| compound | space group | functional | V/N [Å^3/atom] |
|---|---|---|---|
| Ba₃IrC₃N₃ | P6₃/m | PET-MAD-S 1.6 (machine-learned potential) | 21.5 |